LDA predicts that a (110)-oriented surface of monoclinic W6C5 in C2/m (4.4-Å-thick slab) (remark: doubtful: it includes the strain energy of another functional's geometry) has a surface energy of 3.03 J/m².
PBE gives a (010)-oriented surface of orthorhombic ordered Hf0.5Zr0.5O2 in Pmmn (5.4-Å-thick slab) a surface energy of 1.65 J/m².